DFT results

- Ruddlesden–Popper Sr3V2O7: DFT-PBEsol average volume per atom 12.1 A^3/atom
- Sc2FeIn in P4/mmm, (110) surface, 6.7 Å film: DFT-r2SCAN mean NN distance 2.781 angstrom, distance between the top and bottom atomic planes of the slab 4.946 angstrom, smallest interatomic separation 2.561 angstrom
- TiPd5Cu2 in I4/mmm, (100) surface, 5.9 Å film: DFT-r2SCAN electron work function 4.73 eV
- (110) In2AlAs3 surface in Cmc21, orthorhombic, 4.1 Å thick film: optB88-vdW E_vac − E_VBM 5.65 eV
- Sc4Pd2NiZn in R-3m, (11-20) surface, 4.6 Å film: DFT-PBEsol D(E) averaged from about 0.2 eV below to about 0.2 eV above E_F 0.990 states/eV per atom
- Rb2Ti6O13 in C2/m, monoclinic, v_Ti^{0} (site 2 of 3), 42 atoms per supercell: DFT (LDA) calculated largest energy gap near the Fermi level 1.498 eV, calculated ε(lowest unoccupied) − ε(highest occupied) 0.365 eV
- Li5CaZn5Sn in Cm, monoclinic: AM05 formation enthalpy -0.09 eV per atom
- NaHF2 in Pnnm, orthorhombic: DFT-r2SCAN (remark: doubtful) reciprocal of the direction-averaged inverse hole effective mass 7.018 m₀
- Mo2IrCo in P4/mmm, (110) surface, 5.7 Å film: MS0 (remark: doubtful: it includes the strain energy of another functional's geometry) E_surf 3.42 J/m^2
- (110) LaYGa2 surface in P4/mmm, tetragonal, 10.2 Å thick film: DFT-PBEsol E_surf 1.05 J/m^2
- Zr3Ti3GaBi2 in P-62m, hexagonal: PBEsol+DMFT maximum PM-phase persistent d-shell moment 0.113 μ_B, highest instantaneous on-site magnetic moment of the d electrons 1.648 μ_B, quasiparticle mass renormalisation 1.091
- V3SiGe5 in C2: DFT-r2SCAN formation enthalpy -0.17 eV per atom
- Zr2TaSe6 in P-1, triclinic, Br_Se (next to 2 Ta and 1 Zr), 1 out of 24: rVV10 substitution energy -0.76 eV
- Hf2NbC3 in P-3m1, trigonal, Nb_Hf^{0}, 24 atoms per supercell: TASK D(E) averaged from about 0.4 eV below to about 0.4 eV above E_F 0.226 states/eV per atom
- (100) ScPt2Si2 surface in P4/nmm, tetragonal, 11.6 Å thick film: DFT-r2SCAN electron work function 4.46 eV
- YZrCo2 in P4/mmm, tetragonal, Hf_Zr, 1 out of 8: DFT-r2SCAN substitution energy -0.10 eV